When a defect pair of F incorporated on the O sublattice and a Si-on-Hf antisite in hafnon (HfO4Si) (in its lowest form at each charge) is calculated with r2SCAN (remark: not checked against measurements), the min eig(Pij), elastic dipole tensor, q = -1, EF − E_VBM = 0 (positive for expansion) is 9.4 eV, the middle eigenvalue of the elastic dipole tensor, charge state -1, EF at the valence band maximum (positive for lattice expansion) is 14.1 eV and the maximum eigenvalue of the elastic dipole tensor Pij for q = -1 and EF = E_VBM (positive = expansive) is 16.6 eV.
We ran DD-PBE0 on HSE06 geometries on a defect pair of Al incorporated on the Ga sublattice and B incorporated on the Ga sublattice in wurtzite GaN (#186) (charge +1, spin 1/2, about Cs symmetry, nucleus: N with 1 Al at 1.89 Å and 3 Ga at 1.95 to 1.96 Å, 2.89 Å from the atom with the most spin) and found that its isotropic hyperfine parameter A_iso of ¹⁴N is 4.07 MHz, its ¹⁴N anisotropic hyperfine constant b (A∥ = a + 2b) is 2.54 MHz, its CQ(¹⁴N) is -0.77 MHz and its spin density integrated over the atom's Voronoi cell is 0.044 electrons.
When the second intermediate in the aqueous cleavage of the Si-N bond of Si(OSi(OH)3)(OH)2-NHSiH3 (a cluster model of nitride with silica on it) by HO2⁻ (keeping its O-O bond) (3 further explicit waters, etchant at 1 mol/L, associative path; at this point: adduct) is calculated with ωB97M-V/SMD//B3LYP-D4, the Wiberg bond index of the Si–N bond to the leaving group is 0.40, the partial charge on the central Si from IAO population analysis is 1.85 e and the IAO charge q(N) of the leaving atom is -0.94 e.
When the band of the bend of GeH bonded to three Si (mixed with the bend of SiH bonded to four Si; 2 modes per cell) at the reacting site before the step H* + H* → H2(g) (at an adatom and the nearest rest atom (Si-H and Ge-H)) on otherwise clean Si(111)-2×2 with adatoms (1.5 nm² cell) is calculated with r2SCAN+rVV10 (remark: not checked against measurements), the infrared band strength per cell for out-of-plane polarisation is 0.0 km/mol.
When a C atom (bonded to 3 H and N; C-N 1.44 Å) of intact adsorbed HfCp(NMe2)3 on clean In2O3(111) (bixbyite, space group Ia-3) (coverage 0.56 per nm²) is calculated with HSE06 ΔSCF on r2SCAN+rVV10 geometries (remark: not checked against measurements; at best metastable, as a reacted form is lower), the BE(C 1s) − BE(C 1s of C bound to 3 H and one N in gas-phase HfCp(NMe2)3) is -0.34 eV.
When an In atom (bonded to 4 O; to 5 O without the defect; 2.61 Å from the defect) at an O vacancy (charge 0; the missing O was bonded to 2 In and 1 Ga; nearest metals In at 1.7 Å, Ga at 1.8 Å, In at 2.6 Å, Zn at 3.7 Å and Ga at 3.8 Å) in amorphous In-Ga-Zn oxide (In:Ga:Zn = 10:1:1) is calculated with HSE06 on r2SCAN geometries (remark: such values missed their lab check, which had only other elements; a learned potential made the glass), the C_Q(¹¹⁵In) is -329 MHz.
We ran r2SCAN on r2SCAN+rVV10 geometries on an unsupported 6-cation-layer ZrO2 (-111) slab cleaved from the monoclinic P21/c phase (bare, doped with 1 Ca for Zr and 1 O vacancy per 44 Å² cell, dopants in the second cation layer) (remark: not checked against measurements; includes a move of the O vacancy to the surface) and found that its solution energy per Ca from rock-salt (B1) CaO, precipitating monoclinic ZrO2 is 0.468 eV per Ca and its ΔE_vac(doped) − ΔE_vac(undoped) with ΔE_vac taken as dopant-side face minus far face is -0.67 eV.
When a B interstitial in α-BeO (charge +3, no free-carrier scattering, 1e20 defects/cm³, averaged over directions) is calculated with r2SCAN + T-matrix and Boltzmann transport (remark: this method missed its lab check on dopants that give free carriers; the defect's scattering is probably a little low), the lattice thermal conductivity at 300 K with defect scattering from force-constant changes only (defect mass neglected) is 145 W/mK.
When an isolated Mg adatom at the B-type step (triangular microfacet) on Zn(0001) is calculated with transition-state theory on r2SCAN+rVV10 (remark: this method missed its lab check on barriers), the k_hop,down per path (T = 25 °C) is 9.2e+10 s⁻¹.
We ran RPBE//r2SCAN+rVV10 on the reaction F(g) → F(surface) on 3.7 F/nm² adsorbed on the initially bare 4H-SiC (11-20) surface (1.07 nm² cell) (remark: r2SCAN+rVV10 missed its lab check on metals) and found that its integral reaction energy at this coverage, averaged from zero coverage is -5.09 eV.
We ran RPBE//rev-vdW-DF2 on Ru/Si-terminated CsCl-type RuSi(110) precovered with 12.3 O per nm², with SiH3N(CH3)2 adsorbed (0.97 nm² cell) (remark: the same calculation in rev-vdW-DF2 missed its lab check on clean surfaces; the surface itself rearranges; the layer rearranges into a lower form than its reference; an adsorbed state may be short-lived; it may split as it lands; the search may have missed a lower arrangement of the layer; may include a further rebuilding of the surface; it binds differently on the clean surface) and found that its change in adsorption energy relative to the clean surface (positive = weaker binding) is 1.14 eV.
When a defect pair of Ge incorporated on the La sublattice and N incorporated on the O sublattice in A-La2O3 (charge +1, spin 1/2, on the O site with 4 La at a mean 2.39 Å, about C1 symmetry, nucleus: O with 5 La at 2.41 to 2.90 Å and 1 N at 2.75 Å, 2.75 Å from the atom with the most spin) is calculated with HSE06 (remark: this charge is never the stable one), the p contribution to the site's PAW-sphere spin magnetisation is 0.100 electrons.
We ran r2SCAN on an H atom (of a hydroxyl; nearest O at 1.008 and 1.58 Å; its O has Zn at 1.96 Å (which has 4 O), Zn at 1.99 Å (4 O), In at 2.18 Å (4 O)) at interstitial H (charge +1; as a hydroxyl; nearest metals Zn at 2.4 Å, Zn at 2.4 Å, In at 2.6 Å, Ga at 2.7 Å and In at 2.9 Å) in amorphous 5:1:6 indium-gallium-zinc oxide (remark: such values missed their lab check, which had only other elements; a learned potential made the glass) and found that its ²H quadrupole coupling constant C_Q is 0.172 MHz and its electric-field-gradient (EFG) asymmetry η is 0.04.
We ran r2SCAN ΔSCF on r2SCAN+rVV10 geometries on a Si atom (in CH3Cl2Si; bonded to C and 2 Cl, and to O of the surface) of reacted SiMeCl3 (split into CH3Cl2Si (on Hf and O) and Cl (on Hf)) on HfO2(-111) (monoclinic, clean surface) (coverage 0.76 per nm²) (remark: not checked against measurements; other products may be lower) and found that its core-level Si 2p3/2 binding-energy shift (relative to Si bonded to C and 3 Cl in gaseous SiMeCl3) is -0.89 eV, its initial-state part of the Si 2p3/2 shift (relative to Si bonded to C and 3 Cl in gaseous SiMeCl3) is 0.17 eV and its final-state (screening) part of the Si 2p3/2 shift (relative to Si bonded to C and 3 Cl in gaseous SiMeCl3) is -1.06 eV.
We ran r2SCAN molecular dynamics on the recoil ejection of Cl from the surface of initially bare cubic TaN(100), then modified (added Cl: 2.6 per nm²) (kick along the outward normal to the Cl atom, which has 1 Cl-Ta bond to the surface and is outermost, 0.77 nm² cell at 0 K, one trajectory after a recoil of 4.657 eV) (remark: the fragment may still share charge with the slab where its flight was stopped) and found that its normal translational energy En of Cl at time 10.4 fs is 3.91 eV, its normal translational energy En of Cl at time 22.91 fs is 2.83 eV, its normal translational energy En of Cl at time 37.71 fs is 2.03 eV, its normal translational energy En of Cl at time 51.62 fs is 1.60 eV and its normal translational energy En of Cl at time 71.27 fs is 1.33 eV.
When Mn migration by the interstitial mechanism in HfC (Fm-3m) is calculated with optB86b-vdW on r2SCAN geometries (remark: not checked against measurements), the migration energy for three-dimensional diffusion is 1.03 eV and the formation energy of the highest transition state for Mn migration, referenced to bulk Mn is 7.54 eV.
We ran HSE06 on r2SCAN geometries on an In atom (bonded to 5 O; 3.64 Å from the defect) at an O vacancy with one H 2.9 Å away (charge -1; as H on metal; the missing O was bonded to 3 In and 1 Zn; the metals nearest to the vacant site are In at 1.9 Å, In at 2.1 Å, Zn at 2.2 Å, In at 2.2 Å and In at 3.6 Å) in amorphous 4:1:1 indium-gallium-zinc oxide (remark: such values missed their lab check, which had only other elements; a learned potential made the glass; it may ionize in a larger cell; metals trap two of the electrons, and in HSE06 such forms are almost never as stable as charge +1) and found that its C_Q(¹¹⁵In) is -215 MHz.
We ran ωB97M-V//r2SCAN+rVV10 on the reaction Sn* + 4 F* + 4 C2H6(g) → Sn vacancy + Sn(C2H5)4(g) + 4 HF(g) at a top Sn atom (originally bonded to 6 F) on (001) surface of SnF4 (1.65 nm² cell) (remark: r2SCAN+rVV10 missed its lab check on which materials etch) and found that its total reaction energy per atom removed is 7.39 eV.
We ran r2SCAN on β-Ga2O3 (C2/m) with S on 1.11% of the O sites (6.3×10²⁰ cm⁻³) (periodic array of neutral dopants, site beside 3 Ga (1 of them tetrahedral), at the undoped r2SCAN lattice, no spin-orbit coupling) (remark: not checked against measurements; other states lie between the host-like edges) and found that its calculated gap between occupied and unoccupied bands of the doped supercell at the sampled k-points is 2.601 eV.
We ran r2SCAN+rVV10 on an O atom (bonded to H and C; donating an H bond to O) of intact adsorbed hexafluoroacetylacetone (enol) on bare (110) face of In0.5Ga0.5As (coverage 0.69 per nm²) (remark: the alloy is an ordered stand-in) and found that its d(O–H) is 1.00 Å, its d(O–C) is 1.39 Å, its H···O hydrogen-bond length (as donor) is 1.63 Å and its vertical distance above the highest heavy atom of the adsorbate-free surface is 1.0 Å.
When Ge–Ge bond cleavage by water in the Ge cluster model Ge(OH)F2-GeH3 in the aqueous phase (3 further explicit waters, in pure water, associative path) is calculated with r2SCAN-D4/SMD//B3LYP-D4 (remark: this method missed its lab check; ωB97M-V's barriers for Ge and SiGe are far above those from measured etch rates), the free energy of activation ΔG_act (25 °C, max. rise from reactants or any prior minimum) is 162.0 kJ/mol and the log10 of the pseudo-first-order Eyring rate constant per bond in s⁻¹ at 25 °C in pure water is -15.6.
We ran rev-vdW-DF2 with HSE06 band edges on interstitial Na in Al4Sb3As (P-43m) (an ordered alloy, with the pure elements as reservoirs) (remark: a lower state may be missing; not checked against measurements) and found that its defect formation energy at mid-gap is 0.10 eV and its lowest-formation-energy charge state at midgap is 1 e.
We ran r2SCAN with half a core hole on an O atom (neighbours Ga at 1.86 Å (which has 4 O), Ga at 1.97 Å (5 O), In at 2.06 Å (5 O)) in amorphous In-Ga-Zn oxide (In:Ga:Zn = 1:4:1) (defect-free, quenched sample 3, 1 eV broadening, energy scale calibrated to ZnO's measured peak) (remark: not checked against measurements; a learned potential made the glass) and found that its O K-edge peak absorption cross section (single peak) is 1.20 Mb.
When a defect pair of a substitutional N dopant and a substitutional S dopant in diamond (C) (charge +2, spin 1/2, about C3v symmetry, nucleus: N with 3 C at 1.49 Å and 1 S at 1.98 Å, part of the defect and with the most spin) is calculated with PBEsol on HSE06 geometries, the isotropic hyperfine parameter A_iso of ¹⁴N is 80.9 MHz, the ¹⁴N anisotropic hyperfine constant b (A∥ = a + 2b) is 25.4 MHz, the CQ(¹⁴N) is -2.45 MHz and the spin density integrated over the atom's Voronoi cell is 0.407 electrons.
We ran HSE06 ΔSCF on r2SCAN+rVV10 geometries on a C atom (in C4H12N2Si; bonded to 3 H and N; one of 3 alike) of the adsorbed product of the step O-SiH(NMe2)2* + H → O-SiH(NMe2)(NMeCH2)* + H2 (earlier: SiH(NMe2)3 binds at O-H and loses NMe2 as HNMe2) on α-cristobalite SiO2(101) with 4.9 single silanols per nm² (coverage 0.61 per nm²) (remark: not checked against measurements; the product may have lower forms) and found that its EB(C 1s) − EB(C 1s, C bonded to 3 H and N in gas-phase SiH(NMe2)3) is 0.13 eV.
When hafnium grain-boundary diffusion along the CSL Σ5 (210)[001] symmetric tilt boundary in face-centred cubic rhodium is calculated with RPBE (remark: the same calculation in r2SCAN missed its lab check), the Ea along [1-20], with any defect formation energy included is 2.32 eV.
When the reaction Al(CH3CH(CH2)CH3)3* → Al(CH3CH(CH2)CH3)2* + CH3CH(CH2)CH3* on Al/Ni-terminated NiAl(110) precovered with 1.8 acac per nm² (1.64 nm² cell, acac: acetylacetonate) is calculated with rev-vdW-DF2, the length of the breaking Al-C bond in the transition state is 3.79 Å, the transition-state imaginary-mode wavenumber with immobile slab atoms, sign dropped is 71 cm^-1, the net Bader charge on the adsorbate in the activated complex is -0.22 e and the ZPE difference between transition state and initial state is -0.03 eV.
When a surface Ru atom (bonded to O and 9 Ru, and to Cl of the adsorbate; 1.1 Å below the adsorbate-free surface's top heavy atom; one of 2 alike) beside intact adsorbed WCl5 on Ru(0001), with a quarter layer of O in hcp hollows (2×2) (coverage 0.99 per nm²) is calculated with PBEsol ΔSCF on r2SCAN+rVV10 geometries (remark: its lab check passed, but had no case like this), the Ru 3d5/2 binding energy (referenced to the Fermi level, calibrated to one measured line) is 280.12 eV and the Ru 3d5/2 core-level shift with respect to the substrate line is 0.13 eV.
When adsorbed WF6 on the hydroxylated (001) surface of monoclinic ZrO2, with 7.5 bridging OH groups per nm² (coverage 0.93 per nm², intact) is calculated with r2SCAN+rVV10 (remark: at best metastable, as a reacted form is lower in r2SCAN+rVV10), the E_def,surf is 1.17 eV, the deformation energy of the adsorbate is 2.77 eV, the ΔE_int of the deformed adsorbate and slab is -5.52 eV and the adsorption energy contribution from nonlocal vdW correlation is -0.46 eV.
We ran LAK on r2SCAN geometries on the O atom (of those within 4 Å) whose 1s level changes most at interstitial H (charge -1) in amorphous InGaO_x (In/Ga = 1/5) (remark: such values missed their lab check; a learned potential made the glass; some sites include a lasting rearrangement of the glass; most sites probably have a lower form) and found that its mean abs(C_Q) of ¹⁷O over 32 sites is 4.75 MHz, its minimum magnitude of the ¹⁷O quadrupolar coupling constant C_Q over 32 sites is 2.18 MHz, its ¹⁷O C_Q magnitude (max of 32 sites) is 6.39 MHz, its site-to-site variation in the absolute ¹⁷O quadrupole coupling constant C_Q (1σ, 32 sites) is 1.11 MHz, its size of the quadrupole coupling C_Q of ¹⁷O, mean over the 14 sites where it's bonded to 3 Ga is 5.13 MHz and its mean absolute nuclear quadrupole coupling constant C_Q of oxygen-17 across the 3 sites bonded to 2 indium and 1 gallium neighbours is 4.58 MHz.
When substitutional Ni (Au site) at the 1/2⟨110⟩ dislocation of edge character in cubic Au (#225) (Burgers vector 1/2⟨110⟩, line along ⟨112⟩, glide plane (111), one defect per 10.0 Å of line) is calculated with RPBE on PBEsol geometries (remark: the same calculation in r2SCAN missed its lab check in other metals), the binding energy to the dislocation (positive = attractive) is 0.08 eV.
We ran HSE06 on r2SCAN geometries on an O atom (bonded to 4 In; 1.92 Å from the defect) at an O vacancy (charge +2; the missing O was bonded to 3 In and 1 Zn; nearest metals In at 2.0 Å, Zn at 2.2 Å, In at 2.4 Å, In at 2.5 Å and In at 3.5 Å) in amorphous In-Zn oxide (In:Zn = 1:1) (remark: such values missed their lab check; a learned potential made the glass) and found that its oxygen-17 quadrupolar coupling C_Q is -2.96 MHz.